Calculated properties

formula  space group  theory  remark  mean electron effective mass [electron masses]  observed
PbCd2O4  C2/m  MVS  -  0.22  PbCd2O4 (amorphous): electron mass 0.3 m_e
LiYNa2I5Br  P1  DFT (r2SCAN)  -  1.92  -
Na2SCl4IBr  I4  DFT (r2SCAN)  doubtful  0.37  -
AgCuY2Se4  Cm  DFT (r2SCAN)  -  0.91  -
ordered Cs0.5Rb0.5O  Imm2  MS-PBEl  -  0.66  -
Cd2Ge2AsP3  C2  HISS  -  0.11  -
Na2S2O5  P21/m  DFT (r2SCAN)  -  1.71  -
AlCsSbH  R3m  DFT (r2SCAN)  doubtful: two programs disagree under PBEsol  0.32  -